First-principles data

Crystal & Symmetry & Case & Functional & Calculated band gap [eV] & lab value \\
\hline
ordered PbS$_{0.25}$Se$_{0.25}$Te$_{0.5}$ & Pmmm, orthorhombic & - & HSE & 0.5 & - \\
ordered Cd$_{0.25}$Zn$_{0.75}$S$_{0.75}$Te$_{0.25}$ & R3m, rhombohedral & - & HSE & 2.0 & - \\
Al$_2$Ge$_4$La$_2$Sr & P1, triclinic & P1 configuration & r²SCAN & 0.0 & - \\
AgPPt$_5$ & P4/mmm, tetragonal & - & LDA (VWN) & 0.0 & - \\
ordered CdS$_{0.5}$Se$_{0.5}$ & R3m, rhombohedral & - & rVV10 & 0.0 & - \\
2H-zinc monoselenide & - & uniaxial [11-20] strain of -3% & HSE & 2.3 & unstrained ZnSe (wurtzite, P63mc): band gap = 2.8 eV (300 K, direct) \\
C & C2/m & -1% uniaxial strain along [100] & HSE & 4.7 & C (diamond, Fd-3m): band gap = 5.47 eV (undoped) \\
In3Al2AsSb4 & C2 & - & HSE & 1.0 & - \\
CuIn$_2$Pd & P-6m2, hexagonal & - & HISS & 0.0 & - \\
Be2Zn3S3Te2 & R3m & - & HSE & 1.5 & - \\
InSnBi & Pnma & +1.5% biaxial strain in the (010) plane & revTPSS & 0.0 & - \\
AlBiGaN & P3m1, trigonal & using the GaAlNSb cell parameters & HSE & 0.0 & - \\
Ba4Sn3Ge9 & Cm & -1.6% uniaxial strain along [001] & r²SCAN & 0.0 & - \\
CuAu-ordered copper indium disulfide & - & +1.6% biaxial strain parallel to (001) & evGW0@r²SCAN & 0.5 & unstrained CuInS2 (chalcopyrite, I-42d): band gap = 1.54 eV \\
ordered Cs$_{2.5}$K$_{0.5}$Sb & P-6m2, hexagonal & - & LAK & 0.3 & - \\
ordered Sb$_2$Se$_{0.5}$S$_{0.5}$Te$_2$ & Pm, monoclinic & - & r²SCAN+rVV10 & 0.3 & - \\